DFT results

We ran r2SCAN shifted to the HSE06 gap with spin–orbit coupling on BiSrRbBr6 [P-31c] and found that its E_onset (direct absorption, α = 1/μm) is 3.51 eV, its theoretical absorption onset relative to the band gap is 0.01 eV, its E_onset (direct absorption, α = 10/μm) is 3.51 eV, its direct optical absorption coefficient α at λ = 589 nm is 0.00 per μm and its limiting efficiency of a 0.5-micrometre-thick solar cell based on the direct absorption spectrum is 1.2 %.

We ran r2SCAN shifted to the HSE06 gap with spin–orbit coupling on Pb2Mg(BO3)2 [C2/m] and found that its E_onset (direct absorption, α = 1/μm) is 3.78 eV, its theoretical absorption onset relative to the band gap is 0.41 eV, its E_onset (direct absorption, α = 10/μm) is 4.08 eV, its direct optical absorption coefficient α at λ = 589 nm is 0.00 per μm and its limiting efficiency of a 0.5-micrometre-thick solar cell based on the direct absorption spectrum is 0.2 %.

We ran r2SCAN shifted to the HSE06 gap on NpCd2CuO6 [C2/m] and found that its E_onset (direct absorption, α = 1/μm) is 2.90 eV, its theoretical absorption onset relative to the band gap is 0.04 eV, its E_onset (direct absorption, α = 10/μm) is 3.11 eV, its direct optical absorption coefficient α at λ = 589 nm is 0.00 per μm and its limiting efficiency of a 0.5-micrometre-thick solar cell based on the direct absorption spectrum is 5.8 %.

We ran r2SCAN shifted to the HSE06 gap on Rb3HoB2O6 [P-3m1] (remark: 4f levels left out) and found that its E_onset (direct absorption, α = 1/μm) is 5.43 eV, its theoretical absorption onset relative to the band gap is 1.07 eV, its E_onset (direct absorption, α = 10/μm) is 7.20 eV, its direct optical absorption coefficient α at λ = 589 nm is 0.00 per μm and its limiting efficiency of a 0.5-micrometre-thick solar cell based on the direct absorption spectrum is 0.0 %.